DFT results

intermetallic NiAl in Pm-3m, vacancy-mediated K diffusion, substitutional on the Al site, paired with V_Al
functional: RPBE on r²SCAN geometries
remark: not checked against measurements; activation energies built on it missed their lab check
barrier to long-range 3D migration: 2.27 eV
energy of the highest solute–vacancy exchange transition state above the lowest-energy solute–vacancy pair: 2.27 eV

diffusion of the pair of substitutional Mg and a vacancy on Si sites in bulk tetragonal MoSi2
functional: PBEsol
remark: the same calculation in r2SCAN missed its lab check
activation barrier for migration: 0.83 eV

diffusion of the substitutional Co–V_Al complex along the [1-10]-axis Σ3 (111) symmetric tilt grain boundary of IrAl (CsCl type)
functional: PBEsol
remark: not checked against measurements; the defect probably lies lower away from the boundary
E<sub>m</sub> along [1-10]: 0.94 eV
E<sub>m</sub> along [11-2]: 0.94 eV